Formula  Symmetry  System  Theory  Remark  Result
A-type lanthanum(III) oxide  -  substitutional zirconium on the lanthanum site, spin-polarized, total moment 1 μB at charge state 0 and 0 μB at charge state -1  HSE06 + one-dimensional multiphonon theory  such values missed their lab check badly, and real capture can be far faster  direct MPE electron capture cross section at room temperature (initial charge 0) 1.6e-14 cm²; direct MPE electron capture cross section at 150 K (initial charge 0) 2.2e-14 cm²; direct MPE electron capture cross section at 450 K (initial charge 0) 1.3e-14 cm²; electron capture coefficient Cn at room temperature by direct multiphonon capture, initial charge state 0 1.8e-07 cm³/s; activation energy of the electron capture cross-section near 300 K, charge state 0 -0.01 eV
monoclinic HfO2  P21/c  interstitial C, net spin 1 μB at charge +3 and 0 μB at charge +2, in a metastable form at charge +2  DD-r2SCAN + one-dimensional multiphonon theory with HSE06 coupling  one charge is never the lowest (negative U); other routes probably dominate; such values missed their lab check badly, and real capture can be far faster  direct MPE electron capture cross section at room temperature (initial charge +3) 7.5e-19 cm²
beta-Ga2O3  C2/m  W on Ga's site, on the Ga site with 6 O neighbours at a mean 2.00 Å, net spin 1 μB at charge +2 and 2 μB at charge +1  DD-r2SCAN + one-dimensional multiphonon theory with HSE06 coupling  the carrier changes its orbital on the way; from an extrapolated curve; other routes probably dominate; such values missed their lab check badly, and real capture can be far faster  direct MPE electron capture cross section at room temperature (initial charge +2) 2.4e-17 cm²
4H-SiC  P63mc  Tc on Si's site, on the quasi-cubic site of Si, net spin 2 μB at charge +1 and 1 μB at charge 0  HSE06 + one-dimensional multiphonon theory  from an extrapolated curve; other routes probably dominate; depends on where the coupling is taken; such values missed their lab check badly, and real capture can be far faster  direct MPE electron capture cross section at room temperature (initial charge +1) 2.3e-21 cm²; direct MPE electron capture cross section at 150 K (initial charge +1) 2.4e-21 cm²; direct MPE electron capture cross section at 450 K (initial charge +1) 4.1e-21 cm²; electron capture coefficient Cn at room temperature by direct multiphonon capture, initial charge state +1 4.5e-14 cm³/s; activation energy of the electron capture cross-section near 300 K, charge state +1 0.02 eV
InGaZnO4  P2/m  vacancy of Ga, with its cations ordered, net spin 1 μB at charge 0 and 0 μB at charge -1  HSE06 + one-dimensional multiphonon theory  one charge is never the lowest (negative U); the same atoms are lower as another defect; the carrier changes its orbital on the way; from an extrapolated curve; near or past the s-wave limit, so it only shows fast capture; depends on where the coupling is taken; such values missed their lab check badly, and real capture can be far faster  hole capture cross-section σp at room temperature via direct multiphonon emission, defect charge q = -1 before capture 4.3e-14 cm²; hole capture cross-section σp at 150 K via direct multiphonon emission, defect charge q = -1 before capture 6e-14 cm²; hole capture cross-section σp at 450 K via direct multiphonon emission, defect charge q = -1 before capture 3.4e-14 cm²; nonradiative hole capture coefficient at room temperature, direct multiphonon emission, for a centre initially in charge state -1 3.5e-07 cm³/s; local Arrhenius activation energy of the cross-section for capturing a hole at charge -1, near 300 K -0.01 eV
beta-trisilicon tetranitride  P6_3/m  nitrogen monovacancy neighboring a silicon monovacancy, 3-coordinate N site, mean N–Si bond length 1.73 Å, spin-only moments 2 μB (charge +1) and 1 μB (charge 0)  DD-r2SCAN + one-dimensional multiphonon theory with HSE06 coupling  the carrier changes its orbital on the way; from an extrapolated curve; such values missed their lab check badly, and real capture can be far faster  hole capture cross-section σp at room temperature via direct multiphonon emission, defect charge q = 0 before capture 1e-15 cm²
α-quartz silicon(IV) oxide  P3_221  substitutional arsenic on the silicon site, spin-polarized, total moment 0 μB at charge state +1 and 1 μB at charge state 0  HSE06 + one-dimensional multiphonon theory  one charge is never the lowest (negative U); such values missed their lab check badly, and real capture can be far faster  hole capture cross-section σp at room temperature via direct multiphonon emission, defect charge q = 0 before capture 2.4e-20 cm²; hole capture cross-section σp at 150 K via direct multiphonon emission, defect charge q = 0 before capture 9.3e-21 cm²; hole capture cross-section σp at 450 K via direct multiphonon emission, defect charge q = 0 before capture 7e-20 cm²; nonradiative hole capture coefficient at room temperature, direct multiphonon emission, for a centre initially in charge state 0 1.4e-13 cm³/s; local Arrhenius activation energy of the cross-section for capturing a hole at charge 0, near 300 K 0.06 eV
bixbyite indium sesquioxide  -  substitutional scandium on the indium site, 6-coordinate In site, mean In–O bond length 2.19 Å, spin-only moments 1 μB (charge +1) and 0 μB (charge 0)  DD-r2SCAN + one-dimensional multiphonon theory with HSE06 coupling  other routes probably dominate; such values missed their lab check badly, and real capture can be far faster  direct MPE electron capture cross section at room temperature (initial charge +1) 7.3e-21 cm²
diamond cubic Si  Fd-3m  interstitial Ti, net spin 2 μB at charge +2 and 3 μB at charge +1  HSE06 + one-dimensional multiphonon theory  this level is far from its measurements; from an extrapolated curve; depends on where the coupling is taken; such values missed their lab check badly, and real capture can be far faster  hole capture cross-section σp at room temperature via direct multiphonon emission, defect charge q = +1 before capture 7.3e-18 cm²; hole capture cross-section σp at 150 K via direct multiphonon emission, defect charge q = +1 before capture 2.6e-18 cm²; hole capture cross-section σp at 450 K via direct multiphonon emission, defect charge q = +1 before capture 1.1e-17 cm²; nonradiative hole capture coefficient at room temperature, direct multiphonon emission, for a centre initially in charge state +1 1.1e-10 cm³/s; local Arrhenius activation energy of the cross-section for capturing a hole at charge +1, near 300 K 0.03 eV
m-zirconium oxide  -  substitutional chromium on the zirconium site, spin-polarized, total moment 1 μB at charge state +1 and 2 μB at charge state 0  HSE06 + one-dimensional multiphonon theory  the host also self-traps holes; such values missed their lab check badly, and real capture can be far faster  hole capture cross-section σp at room temperature via direct multiphonon emission, defect charge q = 0 before capture 7.8e-16 cm²; hole capture cross-section σp at 150 K via direct multiphonon emission, defect charge q = 0 before capture 1.2e-15 cm²; hole capture cross-section σp at 450 K via direct multiphonon emission, defect charge q = 0 before capture 5.8e-16 cm²; nonradiative hole capture coefficient at room temperature, direct multiphonon emission, for a centre initially in charge state 0 5e-09 cm³/s; local Arrhenius activation energy of the cross-section for capturing a hole at charge 0, near 300 K -0.02 eV
α-aluminium oxide  -  substitutional bromine on the oxygen site, spin-polarized, total moment 0 μB at charge state +1 and 1 μB at charge state 0  HISS + one-dimensional multiphonon theory with HSE06 coupling  one charge is never the lowest (negative U); one vibration describes it poorly; from an extrapolated curve; other routes probably dominate; such values missed their lab check badly, and real capture can be far faster  direct MPE electron capture cross section at room temperature (initial charge +1) 1.3e-22 cm²
hexagonal gallium mononitride  -  fluorine in an interstitial position, spin-polarized, total moment 1 μB at charge state 0 and 0 μB at charge state -1  r2SCAN + one-dimensional multiphonon theory with HSE06 coupling  one charge is never the lowest (negative U); such values missed their lab check badly, and real capture can be far faster  direct MPE electron capture cross section at room temperature (initial charge 0) 5.2e-18 cm²
wurtzite AlN  P63mc  Si on N's site, net spin 1 μB at charge +4 and 2 μB at charge +3  HISS + one-dimensional multiphonon theory with HSE06 coupling  it has rearranged away from the named sites; one charge is never the lowest (negative U); an unsure charge correction; one vibration describes it poorly; from an extrapolated curve; the repulsion is overstated; such values missed their lab check badly, and real capture can be far faster  hole capture cross-section σp at room temperature via direct multiphonon emission, defect charge q = +3 before capture 4.2e-22 cm²
tetragonal hafnium(IV) silicate  I4_1/amd  hydrogen in an interstitial position, spin-polarized, total moment 1 μB at charge state 0 and 0 μB at charge state -1  HSE06 + one-dimensional multiphonon theory  one charge is never the lowest (negative U); one vibration describes it poorly; such values missed their lab check badly, and real capture can be far faster  direct MPE electron capture cross section at room temperature (initial charge 0) 1.6e-16 cm²; direct MPE electron capture cross section at 150 K (initial charge 0) 7e-17 cm²; direct MPE electron capture cross section at 450 K (initial charge 0) 3.7e-16 cm²; electron capture coefficient Cn at room temperature by direct multiphonon capture, initial charge state 0 7.8e-10 cm³/s; activation energy of the electron capture cross-section near 300 K, charge state 0 0.05 eV
C  Fd-3m  interstitial H, net spin 1 μB at charge 0 and 0 μB at charge -1  r2SCAN + one-dimensional multiphonon theory with HSE06 coupling  other routes probably dominate; such values missed their lab check badly, and real capture can be far faster  direct MPE electron capture cross section at room temperature (initial charge 0) 5.4e-20 cm²
zinc-blende SiGe  -  substitutional rhodium on the silicon site, ordered alloy, total magnetic moment 1 μB for q = 0 and 0 μB for q = -1  DD-r2SCAN + one-dimensional multiphonon theory with HSE06 coupling  the same atoms are lower as another defect; from an extrapolated curve; other routes probably dominate; such values missed their lab check badly, and real capture can be far faster  hole capture cross-section σp at room temperature via direct multiphonon emission, defect charge q = -1 before capture 1.3e-23 cm²